{"formula": "HfTi₃N₄", "sg": "Cmmm", "xc": "r2SCAN meta-GGA", "pressure dependence ∂ν_i/∂P of the highest-frequency vibration [cm-1/GPa]": 3.1, "Grueneisen coefficient of the highest-lying vibrational mode": 1.42, "lowest mode gamma of vibrations at 50 cm-1 or higher": 1.39, "bulk modulus [GPa]": 284}
{"formula": "IrTa(PO₄)₃", "sg": "P1", "xc": "r2SCAN and HSE06", "remark": "signs depend on the cell's orientation", "e31 coefficient [C/m²]": -0.17, "e32 coefficient [C/m²]": -0.09, "e33 coefficient [C/m²]": -0.01, "e34 coefficient [C/m²]": -0.01, "e35 coefficient [C/m²]": -0.07, "e36 coefficient [C/m²]": 0.05}
{"formula": "Fe₅O₈", "sg": "C2/m", "xc": "r2SCAN+U", "phonon contribution to the Helmholtz free energy (T = 50 K) [meV per atom]": 68, "phonon contribution to the Helmholtz free energy (T = 100 K) [meV per atom]": 67, "phonon contribution to the Helmholtz free energy (T = 200 K) [meV per atom]": 59, "phonon contribution to the Helmholtz free energy (T = 298 K) [meV per atom]": 45, "phonon contribution to the Helmholtz free energy (T = 600 K) [meV per atom]": -36, "phonon contribution to the Helmholtz free energy (T = 1000 K) [meV per atom]": -198}
{"formula": "Gd₆MoO₁₂", "sg": "R3̄", "case": "T = 600 K", "xc": "r2SCAN meta-GGA", "50% thermal conductivity accumulation frequency at 100 nm grain size [1/cm]": 56, "90% thermal conductivity accumulation frequency at 100 nm grain size [1/cm]": 242}